First-principles data

PET-MAD-S 1.6 (machine-learned potential) predicts that Ag2Pt5 in I4/mmm, tetragonal (remark: without LO-TO splitting) has a top optical phonon of 173 cm-1.

r2SCAN+D3(BJ)-ATM gives In4N2PSb in P3m1, trigonal (-2% (0001) biaxial strain) a mean in-plane stress, positive in tension of -2.448 GPa.

LDA gives Br2IK in P63/mmc, hexagonal a volume of 44 Å³/atom.

Stillinger-Weber (force field) gives Cd3Te5Zn2 in Imm2, orthorhombic a volume of 32 Å³/atom.

r²SCAN predicts that In2AlGaTe4 in I-42m has an energy of formation of -0.4 eV/atom.

HSE06 predicts that Cd2Zn in C2/m (on the lattice of Au2Zn) has a density of states within about 0.2 eV of the Fermi level of 0.258 states/eV per atom and a mean Fermi velocity of 14.18 10⁵ m/s.

r²SCAN gives As3Bi2GaIn4 in R3m, rhombohedral a lowest optical phonon at the zone centre (negative if imaginary) of 21.48 cm⁻¹.

r²SCAN predicts that Ti2NbWAl2 in I4mm has a density of states within about 0.4 eV of the Fermi level of 0.649 states/eV per atom, a highest zone-centre vibration of the computed cell of 343.8 cm⁻¹ and an energy of mixing from Ti3WAl2 and Nb3WAl2 in the P4/mmm structure of -4.864 meV/atom.

PBEsol predicts that C2GePb2Sn in P3m1, trigonal has an elastic constant C33 of 84.48 GPa, an elastic constant C44 of 3.21 GPa and a Poisson's ratio (Hill average) of 0.402.

PET-OMat-S (machine-learned potential) predicts that AgCdGaSSe2 in P1, triclinic has a lowest optical phonon at the zone centre (negative if imaginary) of 32.66 cm⁻¹.

TASK predicts that Hf4RhIn in P4/mmm has a calculated band gap of 0.0 eV.

PBEsol predicts that RbNa2TaSe4 in I-42m (at 2 GPa) (remark: without LO-TO splitting) has a top optical phonon of 278 cm-1.

HSE06 gives N3TaTi2 in Immm, orthorhombic an energy of formation of -1.6 eV/atom.

PBEsol gives Ge4HfNi2Zr in P4mm, tetragonal a density of states within about 0.2 eV of the Fermi level of 0.592 states/eV per atom.

LAK predicts that Ga6ScY2 in P6/mmm, hexagonal has a volume of 21 Å³/atom.

r²SCAN predicts that AlAsOSi in P4/nmm, tetragonal has an energy of formation of -1.0 eV/atom.

HSE12+SOC gives LaRh in P21/m a calculated band gap of 0.0 eV.

r2SCAN+D3(BJ) predicts that SnZr3S8 in C2/m has a density of 3.924 g/cm³, a mean distance to the nearest neighbour of 2.559 Å, a lattice constant a of 24.27 Å, a lattice constant b of 3.663 Å, a lattice constant c of 6.383 Å and a β of the conventional cell of 104.6 °.

PBEsol+DMFT gives Sc3RhAl3Sn2 in P-62m a largest lasting moment of a d shell in the paramagnet of 0.034 μB, a largest instantaneous moment of a d shell of 1.155 μB and a mass enhancement of the quasiparticles of 1.008.

HSE06 predicts that Au2Fe2La3 in C2/m, monoclinic (remark: doubtful: a missing or small moment may come from starting with too little spin, or none) has a density of states within about 0.4 eV of the Fermi level of 0.626 states/eV per atom.

AM05 predicts that Fe7Pd in R-3m, rhombohedral has a net moment of 2.4 μB/atom.

MACE-MPA-0 (machine-learned potential) predicts that AuZn5 in P-62m, hexagonal ((0001) plane strained biaxially by -1.5%, remaining dimensions unchanged) has an energy relative to the unstrained cell of 4.368 meV/atom and a mean in-plane stress, positive in tension of -3.255 GPa.

SevenNet-0 (machine-learned potential) gives Ag2CaGeS4 in I222, orthorhombic (+1.5% [100] uniaxial strain) a volume of 22 Å³/atom.

r2SCAN+SOC gives Al3BaZn in I4mm, tetragonal an energy of formation of -0.3 eV/atom.